DFT results

| formula | space group | system | observed | theory | remark | result |
|---|---|---|---|---|---|---|
| TaTi₃P₂ | I4mm | - | - | r²SCAN+SOC | - | average volume per atom 14.7 Å^3/atom |
| RuN₃O₃Br | P6₃mc | - | - | PBEsol+DMFT | - | calculated E_gap 1.59 eV |
| ilmenite-type ZnSnO3 | R-3 | -0.5% uniaxial strain along [0001] | - | r2SCAN meta-GGA | - | average transverse strain 0.110 % |
| NbWTe₄ | - | isolated sheet | - | WC | - | density of electronic states g(E) within roughly 0.2 eV on either side of the Fermi level 0.696 states/eV per atom |
| MgPt₄PdSb | P4/mmm | -1.5% (001) biaxial strain | - | DFT (PBEsol) | - | density of electronic states g(E) within roughly 0.2 eV on either side of the Fermi level 0.367 states/eV per atom; strain energy per atom 6.200 meV per atom; half-trace of the in-plane stress tensor (compression negative) -3.816 GPa |
| SrFeAlSe₄ | P4/nbm | at a pressure of 3 GPa | - | AM05 | - | density of electronic states g(E) within roughly 0.4 eV on either side of the Fermi level 0.423 states/eV per atom; spin polarization near E_F -9.76 %; maximum local spin moment 3.414 μ_B |
| TiWMn₄ | F-43m | - | - | r2SCAN meta-GGA | - | mass per unit volume 10.20 g cm⁻³; mean distance to the closest neighbouring atom 2.473 Å; lattice constant a 6.649 Å; average W-site bond length (16 nearest neighbors) 2.788 Å |
| Li₃N | P6/mmm | +1% (0001) biaxial strain | unstrained Li3N (P6/mmm): band gap 2.2 eV (300 K) | r²SCAN+D4 | - | calculated E_gap 1.48 eV |
| WPd₈ | I4/mmm | - | - | DFT (PBEsol) | - | C33 292.0 GPa; C44 113.8 GPa; isotropic Poisson ratio (VRH) 0.336; polycrystalline longitudinal sound velocity 5.029 km s⁻¹; polycrystalline transverse sound velocity 2.497 km s⁻¹; Debye temperature derived from elastic moduli 341.9 K |
| Sr₄CaO₅ | I4/m | - | - | r2SCAN meta-GGA | doubtful | electron effective mass 0.53 mₑ |
| Al₂Ge₂TeSe | P2/m | cell parameters taken from Al₂Si₂TeSe | - | r²SCAN0 | - | calculated E_g (direct) 2.240 eV |
| SeTe | C2/m | +2% (001) biaxial strain | - | r²SCAN+D3(BJ) | - | lattice constant a 6.082 Å; length of lattice vector b 9.017 Å; unit-cell edge length c 4.755 Å; mass per unit volume 5.589 g cm⁻³; mean distance to the closest neighbouring atom 2.584 Å; distance from tellurium to the closest atom in its first coordination shell 2.837 Å |